Calculated properties

Formula & Symmetry & Functional & Remark & Energy of formation [eV/atom] \\
\hline
tetragonal SnCuO$_2$ (tin copper oxide) & P4mm, tetragonal & LDA & doubtful: it relaxed to a cell whose proportions differ from the given one's by over 8% & -1.01 \\
PbSnO2 & Cmc21 & rVV10 & - & -1.29 \\
hexagonal ZrWB$_4$ (zirconium tungsten boride) & P$\bar{6}$m2, hexagonal & PET-OMat-S (machine-learned potential) & - & -0.47 \\
rhombohedral Li$_2$Cl$_3$ (lithium chloride) & R$\bar{3}$c, rhombohedral & r2SCAN & doubtful: it includes the strain energy of another functional's geometry & -1.42 \\